DFT results

| compound | case | theory | remark | C 1s core ionization energy (relative to the vacuum level of the surface with no adsorbate, calibrated using one experimental peak) [eV] |
|---|---|---|---|---|
| amorphous HfO2 with 6.7 OH groups/nm² | C atom (bonded to 3 H and N; one of 8 alike) of intact adsorbed Mo(NMe2)4, coverage 0.84 per nm² | r2SCAN ΔSCF on r2SCAN+rVV10 geometries | its lab check passed, but had no case like this; one small patch, and a learned potential made the glass; a lower magnetic state wasn't used; at best metastable, as a reacted form is lower | 289.96 |
| α-cristobalite SiO2(101) with 4.9 Q³ silanols/nm² | C atom (bonded to 3 H and C; 2.6 Å above the adsorbate-free surface's top heavy atom) of intact adsorbed AlEt2Cl, coverage 0.61 per nm² | r2SCAN ΔSCF on r2SCAN+rVV10 geometries | its lab check passed, but had no case like this | 289.55 |